{"formula": "a-Ta2O5 slab with 4.7 surface OH per nm²", "case": "reaction O-H* + Ru(EtCp)(NC4H4) → O-Ru(EtCp)* + pyrrole (Ru(EtCp)(NC4H4) = (ethylcyclopentadienyl)(pyrrolyl)ruthenium), 1.27 nm² periodic slab model", "xc": "optB88-vdW//r2SCAN+rVV10", "remark": "r2SCAN+rVV10 missed its lab check on barriers; a lower path may exist; one patch of a glass that a learned potential made; the slab has a lower form", "activation barrier (from the adsorbed state) [eV]": 1.18, "transition-state energy (relative to the separated reactants) [eV]": -0.95}
{"formula": "amorphous SiO2 with 4.1 OH per nm²", "case": "etch step (*O)3Si(OH) + H2O(g) + H2O(g) → (*O)2Si(OH)2 + *OH + H2O(g) (H2O breaking the Si-O back bond, with a second H2O as the proton's relay), at a site where one Si atom starts bonded to O at 1.59, O at 1.61, O at 1.64, O at 1.65 Å, 1.45 nm² cell", "xc": "rev-vdW-DF2//r2SCAN+rVV10", "remark": "r2SCAN+rVV10 missed its lab check on barriers; a higher saddle may lie on the way; one patch of a glass that a learned potential made; one site of one small amorphous model; the surface is metastable, as it has a lower form", "activation barrier (from the adsorbed state) [eV]": 1.34, "transition-state energy (relative to the separated reactants) [eV]": 0.01, "reverse barrier (from the adsorbed products) [eV]": 1.62}
{"formula": "biaxially strained (+1.5%) clean Si(001)-(2×1)", "case": "reaction GeH4(g) → GeH3* + H* (dissociative adsorption) at the two atoms of one dimer (bare Si and bare Si), 2.44 nm² simulation cell", "xc": "RPBE//r2SCAN+rVV10", "remark": "r2SCAN+rVV10 missed its lab check on barriers", "activation barrier (from the adsorbed state) [eV]": 0.18, "transition-state energy (relative to the separated reactants) [eV]": 0.25, "reverse barrier [eV]": 2.07, "overall barrier (largest rise from any state to a later one) [eV]": 0.25}
{"formula": "clean Si(001)-(2×1) apart from the reaction site", "case": "reaction Cl* + H* → HCl(g) (recombinative desorption) at the two atoms of one dimer (Ge-Cl and Ge-H), 2.36 nm² simulation cell", "xc": "r2SCAN+rVV10", "remark": "this method missed its lab check on barriers", "activation barrier [eV]": 1.66, "reverse barrier (from the adsorbed products) [eV]": 0.04, "overall barrier (largest rise from any state to a later one, desorption included) [eV]": 1.98}
{"formula": "a-HfO2 slab with 6.7 surface OH per nm²", "case": "reaction Ru(dmbd)(CO)3 → Ru(dmbd)(CO)2* + CO (Ru(dmbd)(CO)3 = tricarbonyl(2,3-dimethylbutadiene)ruthenium), 1.19 nm² periodic slab model", "xc": "optB88-vdW//r2SCAN+rVV10", "remark": "r2SCAN+rVV10 missed its lab check on barriers; one patch of a glass that a learned potential made; other bonds change too; the saddle may be that of another motion", "activation barrier (from the adsorbed state) [eV]": 1.73, "transition-state energy (relative to the separated reactants) [eV]": 0.54}
{"formula": "adsorbate-free amorphous Al2O3", "case": "ligand transfer O* + SiF4 → O-SiF3* + F*, which hands F to a top Al atom (originally bonded to 3 O), in-plane supercell area: 1.11 nm2", "xc": "HSE06-D3(BJ)//r2SCAN+rVV10", "remark": "not checked against measurements; one patch of a glass that a learned potential made; the saddle may be that of another motion", "activation barrier (from the adsorbed state) [eV]": 0.00, "transition-state energy (relative to the separated reactants) [eV]": -2.08, "reverse barrier [eV]": 0.05, "overall barrier (largest rise from any state to a later one) [eV]": 0.00}
{"formula": "bare TiN(100)", "case": "reaction HfCp(NMe2)3 → Hf(C5H5)(NMe2)2* + NMe2* (dissociative adsorption), 1.16 nm² cell", "xc": "r2SCAN+rVV10", "remark": "this method missed its lab check on barriers; crowded by its periodic images; its electronic state is in doubt", "activation barrier (from the adsorbed state) [eV]": 0.88, "transition-state energy (relative to the separated reactants) [eV]": -1.25, "reverse barrier [eV]": 1.50, "overall barrier (largest rise from any state to a later one) [eV]": 0.88}
{"formula": "β-Si3N4(0001) with 6.0 OH/nm² and 6.0 NH/nm²", "case": "reaction O-H* + Ru(tmm)(CO)3 → O-Ru(CO)3(tmm·H)* (Ru(tmm)(CO)3 = tricarbonyl(trimethylenemethane)ruthenium), 1.50 nm² periodic slab model", "xc": "rev-vdW-DF2//r2SCAN+rVV10", "remark": "r2SCAN+rVV10 missed its lab check on barriers; a lower path may exist; the slab has a lower form", "activation barrier (from the adsorbed state) [eV]": 1.36, "transition-state energy (relative to the separated reactants) [eV]": 0.86}